Computed values

Q: What does HSE06 give for arsenic on the aluminum site near the interface of Al<sub>2</sub>O<sub>3</sub> on cation-terminated In<sub>0.5</sub>Ga<sub>0.5</sub>As(001) (1.5 Å into the amorphous Al2O3 from interface 1, the upper cation-terminated (001) face of In0.5Ga0.5As against Al2O3, at a site bonded to 4 O) (remark: one site in one model; shallow levels aren't counted)?
A: The stable charge across the gap of In0.5Ga0.5As is 0.00 e.